First-principles data

The complex formed by the fluorine interstitial and the hydrogen interstitial (Fᵢ–Hᵢ) in m-HfO₂ (total magnetic moment 1 μB for q = -1 and 0 μB for q = -2, metastable configuration at q = -2) was studied in HISS (remark: one charge is never the lowest (negative U); a lower electronic state was found; the pair isn't bound at some charges; one charge would lose its carrier to a band; the host also self-traps holes; such values missed their lab check), where its PL band width W(0 K) for hole capture by the -2 state equals 0.49 eV.
Within HISS, the complex formed by the iron interstitial and the hydrogen interstitial (Feᵢ–Hᵢ) in diamond cubic Si (space group Fd3̄m) (total magnetic moment 2 μB for q = +1 and 3 μB for q = 0, metastable configuration at q = +1) (remark: such values missed their lab check) is found to have an emission linewidth at 0 K for electron capture by the +1 charge state of 0.12 eV and a PL band width W(0 K) for hole capture by the 0 state of 0.11 eV.
Within DFT (r2SCAN), F on N's site next to a vacancy of Ga in wurtzite GaN (space group P63mc) (net spin 2 μB at charge +1 and 1 μB at charge 0) (remark: the spin is unsure; such values missed their lab check) is found to have an emission linewidth at 0 K for electron capture by the +1 charge state of 0.31 eV.
A vanadium-for-silicon substitution in low quartz (SiO₂) (net magnetization 0 μB (q = +1), 1 μB (q = 0)) was studied in hybrid DFT (HSE06) (remark: such values missed their lab check), where its emission linewidth at 0 K for electron capture by the +1 charge state equals 0.70 eV and its PL band width W(0 K) for hole capture by the 0 state equals 0.67 eV.
Within HISS, a germanium-for-nitrogen substitution (Ge_N) in β-Si₃N₄ (3-fold Si-coordinated N site, mean distance 1.73 Å, total magnetic moment 0 μB for q = +1 and 1 μB for q = 0) (remark: one charge is never the lowest (negative U); such values missed their lab check) is found to have an emission linewidth at 0 K for electron capture by the +1 charge state of 0.59 eV and a PL band width W(0 K) for hole capture by the 0 state of 0.45 eV.
The ruthenium interstitial (Ruᵢ) in alpha-Al₂O₃ (space group R3̄c) (net magnetization 1 μB (q = -1), 0 μB (q = -2)) was studied in DFT (r2SCAN) (remark: one charge is never the lowest (negative U); such values missed their lab check), where its PL band width W(0 K) for hole capture by the -2 state equals 0.63 eV.
A platinum-for-hafnium substitution (Pt_Hf) in HfZrO₄ (space group Pc) (net magnetization 1 μB (q = -5), 0 μB (q = -6)) was studied in DD-r²SCAN (remark: it has rearranged away from the named sites; one charge is never the lowest (negative U); an unsure charge correction; the host also self-traps holes; such values missed their lab check), where its PL band width W(0 K) for hole capture by the -6 state equals 0.46 eV.
Within hybrid DFT (HSE06), a vacancy of C next to a vacancy of C in 4H-SiC (space group P63mc) (on the quasi-cubic site of C and the quasi-cubic site of C, net spin 0 μB at charge 0 and 1 μB at charge -1) (remark: such values missed their lab check) is found to have a PL band width W(0 K) for hole capture by the -1 state of 0.37 eV.
A silicon-for-nitrogen substitution (Si_N) in wurtzite AlN (space group P6₃mc) (net magnetization 1 μB (q = 0), 0 μB (q = -1)) was studied in DD-r²SCAN (remark: such values missed their lab check), where its emission linewidth at 0 K for electron capture by the 0 charge state equals 0.52 eV and its PL band width W(0 K) for hole capture by the -1 state equals 0.51 eV.
Within HISS, a vacancy of O next to a vacancy of O in wurtzite ZnO (space group P63mc) (net spin 1 μB at charge +1 and 0 μB at charge 0) (remark: one charge is never the lowest (negative U); the pair isn't bound at some charges; such values missed their lab check) is found to have a PL band width W(0 K) for hole capture by the 0 state of 0.36 eV.
Within DD-r²SCAN, the complex formed by a gallium antisite on the zinc site and a missing oxygen atom (Ga_Zn–v_O) in InGaZnO₄ (space group P2/m) (ordered cation arrangement, at the O site with 2 Ga and 2 Zn nearest neighbours, mean distance 1.99 Å, net magnetization 1 μB in charge state +2 and 0 μB in charge state +1, metastable structure in charge state +2) (remark: one charge is never the lowest (negative U); the pair isn't bound at some charges; such values missed their lab check) is found to have an emission linewidth at 0 K for electron capture by the +2 charge state of 0.40 eV and a PL band width W(0 K) for hole capture by the +1 state of 0.47 eV.
Within DFT (r2SCAN), a missing silicon atom (v_Si) in zinc blende SiGe (chemically ordered alloy, total spin moment of 2 μ_B in the 0 charge state and 3 μ_B in the -1 charge state, with the 0 state in a metastable geometry) (remark: the spin is unsure; such values missed their lab check) is found to have an emission linewidth at 0 K for electron capture by the 0 charge state of 0.06 eV and a PL band width W(0 K) for hole capture by the -1 state of 0.04 eV.